Computed values

When SnSiO4 (P21) is calculated with DFT-PBE (remark: without LO-TO splitting), the top zone-centre optical mode is 1086 1/cm. We ran DFT-PBEsol on TiSiO₄ (titanium orthosilicate) (Cmmm) (remark: without LO-TO splitting) and found that its top zone-centre optical mode is 849 1/cm. When Cd₄ZnS₃Se₂ (Imm2) is calculated with DFT (LDA) (remark: without LO-TO splitting), the top zone-centre optical mode is 320 1/cm. We ran DFT-PBE on MnCoPd₂ (Pmmm) (remark: without LO-TO splitting) and found that its top zone-centre optical mode is 219 1/cm. We ran PET-OMat-S (machine-learned potential) on CdSiCTe (R3m) (remark: without LO-TO splitting) and found that its top zone-centre optical mode is 863 1/cm. We ran EAM (force field) on PdNi₂ (P3̄m1) (remark: without LO-TO splitting) and found that its top zone-centre optical mode is 259 1/cm. We ran SevenNet-0+D3(BJ) (machine-learned potential) on SnPtS₂Se₂ (C2/m) (remark: without LO-TO splitting) and found that its top zone-centre optical mode is 296 1/cm. We ran PET-OMat-S (machine-learned potential) on Ni₂GeSi (Pmn2₁) (remark: without LO-TO splitting) and found that its top zone-centre optical mode is 383 1/cm. When CrCoCu (Imm2) is calculated with MACE-MPA-0 (machine-learned potential) (remark: doubtful: it relaxed to a cell whose proportions differ from the given one's by over 8%; without LO-TO splitting), the top zone-centre optical mode is 236 1/cm. We ran MACE-MPA-0 (machine-learned potential) on Co₃PdGe₄ (C2/m) (remark: without LO-TO splitting) and found that its top zone-centre optical mode is 252 1/cm. When Mg4CdSe5 (R3m) is calculated with DFT-PBE (remark: without LO-TO splitting), the top zone-centre optical mode is 314 1/cm. When Sc₃InAlN₅ (I4mm) is calculated with PET-MAD-S 1.6 (machine-learned potential) (remark: without LO-TO splitting), the top zone-centre optical mode is 782 1/cm. When TiCuAl₄ (Amm2) is calculated with SevenNet-l3i5 (machine-learned potential) (remark: without LO-TO splitting), the top zone-centre optical mode is 331 1/cm. When TiCuAl₂ (P4/mmm) is calculated with DFT-PBEsol (remark: without LO-TO splitting), the top zone-centre optical mode is 297 1/cm. When CoB₄ (cobalt tetraboride) (Pnnm) is calculated with SevenNet-0 (machine-learned potential) (remark: without LO-TO splitting), the top zone-centre optical mode is 916 1/cm. When FeNiSi₂ (Pmn2₁) is calculated with MACE-MPA-0 (machine-learned potential) (remark: without LO-TO splitting), the top zone-centre optical mode is 357 1/cm. When Mg₃Zn₂O₅ (C2/m) is calculated with DFT-PBEsol (remark: without LO-TO splitting), the top zone-centre optical mode is 560 1/cm. When TaNb (P21/m) is calculated with PET-OMAD-S (machine-learned potential) (remark: without LO-TO splitting), the top zone-centre optical mode is 184 1/cm. When CdMnS₂ (Pmn2₁) is calculated with SevenNet-l3i5 (machine-learned potential) (remark: without LO-TO splitting), the top zone-centre optical mode is 286 1/cm. We ran PET-OMat-S (machine-learned potential) on GaVC₂ (R3m) (remark: without LO-TO splitting) and found that its top zone-centre optical mode is 753 1/cm. When ThCo2Si2 (I4/mmm) is calculated with MACE-MPA-0 (machine-learned potential) (remark: without LO-TO splitting), the top zone-centre optical mode is 360 1/cm. When AgAl5 (P2/m) is calculated with PET-OMat-S (machine-learned potential) (remark: without LO-TO splitting), the top zone-centre optical mode is 301 1/cm. We ran SevenNet-0 (machine-learned potential) on Ga₃SbS₄ (I4/mmm) (remark: without LO-TO splitting) and found that its top zone-centre optical mode is 160 1/cm. We ran MACE-MPA-0 (machine-learned potential) on PtNiAl3 (P3m1) (remark: without LO-TO splitting) and found that its top zone-centre optical mode is 356 1/cm. We ran PET-OMat-S+D3(BJ) (machine-learned potential) on ScInN₂ (C2/m) (remark: without LO-TO splitting) and found that its top zone-centre optical mode is 591 1/cm. When InAl₂P₂As (P3m1) is calculated with DFT-PBEsol (remark: without LO-TO splitting), the top zone-centre optical mode is 417 1/cm. When ZrTiNbN₃ (Imm2) is calculated with PET-OMAD-S (machine-learned potential) (remark: without LO-TO splitting), the top zone-centre optical mode is 584 1/cm. When CoCu (P2/m) is calculated with MEAM (force field) (remark: without LO-TO splitting), the top zone-centre optical mode is 252 1/cm. When CaZrSi₂ (Amm2) is calculated with MACE-MPA-0 (machine-learned potential) (remark: without LO-TO splitting), the top zone-centre optical mode is 338 1/cm. When Ta₂NbGe₄Si₂ (C222) is calculated with DFT-PBEsol (remark: without LO-TO splitting), the top zone-centre optical mode is 373 1/cm. When ZrSiC2 (P63mc) is calculated with MACE-MPA-0 (machine-learned potential) (remark: without LO-TO splitting), the top zone-centre optical mode is 659 1/cm. We ran DFT-PBE on Pt₂GeSi (Pmc2₁) (remark: without LO-TO splitting) and found that its top zone-centre optical mode is 371 1/cm.